DFT results

Ga1 P1 (P4<sub>2</sub>/mnm, no. 136), (001) surface plane, 5.8 Å thick by SCAN+rVV10 → conduction band minimum below the vacuum level 4.80 eV; vs expt.: Ga1 P1 (cubic, F-43m): electron affinity = 3.8 eV
F4 Li1 Mn1 (P2<sub>1</sub>/c, no. 14), (001) surface plane, 13.1 Å thick by GGA-PBEsol → conduction band minimum below the vacuum level 5.28 eV
Mg2HgZnS4 (I-42m), (100) surface, 11.3 Å film by HISS+SOC → conduction band minimum below the vacuum level 3.47 eV
Al1 As2 Ga2 P1 (Imm2, no. 44), (010) surface plane, 7.9 Å thick by vdW-DF2 → conduction band minimum below the vacuum level 4.03 eV
Cd3STe2 (Imm2), (010) surface, 13.3 Å film by mTASK → conduction band minimum below the vacuum level 3.12 eV
As1 Ga1 In4 Sb4 (R3m, no. 160), (11-20) surface plane, 6.7 Å thick by GGA-PBEsol → conduction band minimum below the vacuum level 4.53 eV
Al1 Cu1 Se2 (R3m, no. 160), (11-20) surface plane, 9.9 Å thick by HSE06 → conduction band minimum below the vacuum level 4.35 eV
Pt2 S1 Se5 V1, atomically thin sheet by r²SCAN (remark: doubtful) → conduction band minimum below the vacuum level 5.05 eV